DFT results

| Crystal | Space group | Method | Remark | Result |
|---|---|---|---|---|
| hollandite KCr₄O₈ | - | r2SCAN | - | mean spins with what they induce (Cr) 2.25 μB |
| CuMgGeO₄ | Imma | r2SCAN+U | - | mean spins with what they induce (Cu) 1 μB |
| ScTiAu₆ | Pmm2 | r2SCAN | - | mean spins with what they induce (Ti) 0.58 μB |
| YAg₃Ti₄O₁₂ | Im3̄ | r2SCAN | - | mean spins with what they induce (Ag) 0.66 μB |
| Mn₂VF₆ | P4₂/mnm | r2SCAN+U | - | mean spins with what they induce (Mn) 5 μB; mean spins with what they induce (V) 3 μB |
| MnPdRuO6 | C2/c | r2SCAN | - | mean spins with what they induce (Mn) 3.72 μB; mean spins with what they induce (Ru) 2.72 μB |
| Rb2CaEuSb2 | P-4m2 | r2SCAN+U | - | mean spins with what they induce (Eu) 6.97 μB |
| CrSeS | P6₃mc | r2SCAN | - | mean spins with what they induce (Cr) 1.48 μB |
| Sc₂HfVO₆ | R3 | r2SCAN+U | - | mean spins with what they induce (V) 3 μB |
| TiMnSi | P6̄2m | r2SCAN | - | mean spins with what they induce (Mn) 2.46 μB |
| BaCaCo₂F₈ | P1̄ | r2SCAN+U | - | mean spins with what they induce (Co) 3 μB |
| Cs3RbTc2O8 | C2/m | r2SCAN | Some of its fitted couplings may be false, so none of these values can be relied on | mean spins with what they induce (Tc) 1 μB |